Simulation summary

| crystal | space group | system | theory | remark | result |
|---|---|---|---|---|---|
| monoclinic HfO2 | P21/c | La on Hf's site next to interstitial H, charge -1, spin 1/2, about C1 symmetry, nucleus: Hf with 7 O at 2.07 to 2.27 Å, 3.15 Å from the atom with the most spin | HSE06 | hardly checked against measurements for such a metal; this charge is never the stable one; the orbital term is left out, and may be large; the isotropic part lacks core polarization | isotropic component of the ¹⁷⁷Hf hyperfine tensor -19.9 MHz; dipolar ¹⁷⁷Hf hyperfine coupling constant T (A∥ = a_iso + 2T) 6.60 MHz |
| gas-phase EI fragmentation pathway SnH₃(OH) + e⁻ → [SnH₃]⁺ + OH + 2e⁻ | - | - | CCSD(T)//ωB97X-D3(BJ) | not checked against measurements | reaction threshold energy from thermochemistry at 0 K 11.51 eV |
| solid Zr(C5Me5)(iPr-famd)Cl2 | - | molecular crystal, space group P212121, 4 formula units per primitive cell, an ordered model of a disordered crystal | r2SCAN-D4//rev-vdW-DF2 | the same calculation in rev-vdW-DF2 missed its lab check on differences between like compounds | vibrationless sublimation energy Δ_subE at 0 K 116.7 kJ mol⁻¹; ΔH_sub(298 K) estimated as ΔE_static − 2RT 111.8 kJ mol⁻¹; ΔE_disp (D4 part of the static sublimation energy) 71.3 kJ mol⁻¹ |
| amorphous indium gallium zinc oxide with an atomic ratio of In:Ga:Zn = 1:4:1 | - | O atom (bonded to 3 Ga; 1.70 Å from the defect) at interstitial H (charge -1; as a hydroxyl; nearest metals Ga at 2.4 Å, In at 2.4 Å, Ga at 2.6 Å, Ga at 2.7 Å and Ga at 3.3 Å) | HSE06 on r2SCAN geometries | such values missed their lab check; a learned potential made the glass; metals trap two of the electrons, and in HSE06 such forms are almost never as stable as charge +1; includes a lasting rearrangement of the glass; the sign means little, as η is near 1 | oxygen-17 quadrupolar coupling C_Q 2.48 MHz |